Simulation summary

gas-phase proton-transfer reaction SiCl3CH3 + HCl → SiCl4 + CH4 by ωB97M-V//ωB97X-D3(BJ) => Eckart-barrier tunneling enhancement factor at the highest saddle point at 100 °C 1.4, Eckart-barrier tunneling enhancement factor at the highest saddle point at 200 °C 1.2, Eckart-barrier tunneling enhancement factor at the highest saddle point at 300 °C 1.1, Eckart-barrier tunneling enhancement factor at the highest saddle point at 400 °C 1.1
gas-phase proton-transfer reaction GeCl4 + PH3 → GeCl3PH2 + HCl by ωB97M-V//ωB97X-D3(BJ) => Eckart-barrier tunneling enhancement factor at the highest saddle point at 100 °C 1.9, Eckart-barrier tunneling enhancement factor at the highest saddle point at 200 °C 1.5, Eckart-barrier tunneling enhancement factor at the highest saddle point at 300 °C 1.3, Eckart-barrier tunneling enhancement factor at the highest saddle point at 400 °C 1.2
gas-phase abstraction Ti(CH3CH(CH3)O)4 + H → Ti(CH3CH(CH3)O)3(CH3C(CH3)O) + H2 by ωB97M-V//ωB97X-D3(BJ) => Eckart-barrier tunneling enhancement factor at the highest saddle point at 100 °C 1.6, Eckart-barrier tunneling enhancement factor at the highest saddle point at 200 °C 1.3, Eckart-barrier tunneling enhancement factor at the highest saddle point at 300 °C 1.2, Eckart-barrier tunneling enhancement factor at the highest saddle point at 400 °C 1.2
the gas-phase oxidative addition WCp2 + H2S → WHCp2(SH) by ωB97M-V//ωB97X-D3(BJ) => κ_Eckart at 100 °C for the highest TS on the triplet path 1.3, κ_Eckart at 200 °C for the highest TS on the triplet path 1.2, κ_Eckart at 300 °C for the highest TS on the triplet path 1.1, κ_Eckart at 400 °C for the highest TS on the triplet path 1.1